Calculated properties

We ran PBEsol+DMFT on Pd8AuSn2 intermetallic (space group Immm) and found that its maximum PM-phase persistent d-shell moment is 0.018 μ_B and its max. instantaneous d moment is 0.666 μ_B.
We ran MS0 on Ni_{Co} in Rh7Co intermetallic (space group Fm-3m) (1 in 4) (remark: not the ground state; doubtful: it includes the strain energy of another functional's geometry) and found that its ΔE_sub is 0.39 eV.
When the (110) ordered Hf0.5Zr0.5Ag surface (space group P4mm) (7.3 Å film) is calculated with r2SCAN, the work function is 4.17 eV.
When Fe_{Ni} in potassium sodium nickel oxide KNa2NiO2 (space group I4/mmm) (1 in 5) is calculated with HISS, the net spin magnetization integrated over the cell is 7 μ_B and the maximum site-projected spin moment is 2.708 μ_B.